Computed values

formula, space group, case, functional, remark, result
tetragonal MgCa₃O₄, P4/mmm, "substitutional nitrogen impurity at the oxygen site (N_{O}) (next to 6 Ca), on 1 of 16 sublattice sites", DFT-HSE06, -, theoretical widest gap near the Fermi level 2.631 eV; theoretical gap between filled and empty levels 2.163 eV; net spin moment of the cell 1 μB; largest spin moment on one atom 0.541 μB
Nb2Mo2O11, R-3m, -, HSE06+D3, doubtful, hole mass (harmonic mean over directions) 2.071 m_e
Pb3CdSn2S6, P-1, "Sb substituting for Pb (site 1 of 2), 1 in 9", DFT-PBEsol, -, lattice constant a 4.113 Å; lattice constant b 8.208 Å; lattice constant c 9.142 Å; mean distance from the doped site to its 6 nearest neighbours 2.800 Å; change in volume per atom 0.037 %
cubic Ag₁₆Ca₆N, Im-3m, "substitutional hafnium impurity at the calcium site (Hf_{Ca}), on 1 of 12 sublattice sites", DFT-r2SCAN, -, density of states within about 0.4 eV of the Fermi level 0.391 states/eV per atom
TlCuS, P4/nmm, "N substituting for S, 1 in 8", DFT (LDA), doubtful: it includes the strain energy of another functional's geometry, substitution energy 2.52 eV
orthorhombic GaAgS₂(010), Pna2₁, 4.0 Å slab, GAM, -, ionization energy 6.19 eV
α-W, -, "substitutional gadolinium dopant (Gd_{W}), on 1 of 32 sublattice sites", DFT-HSE06, doubtful: it includes the strain energy of another functional's geometry, substitution energy 3.06 eV
orthorhombic TlK₂Br₃(010), Immm, 13.1 Å slab, DFT-PBEsol, -, electron affinity 1.73 eV